α-cristobalite SiO$_2$(101) surface with 4.9 single silanol groups per nm², Cl atom (in Cl3HOV; bonded to V; one of 2 alike) of the adsorbed product of the step O-H* + VOCl3 → O-VCl3(OH)*, 0.61 nm⁻² coverage
functional: r²SCAN+rVV10
remark: the product may have lower forms
bond length Cl-V: 2.18 Å
height above the adsorbate-free surface's top heavy atom: 1.5 Å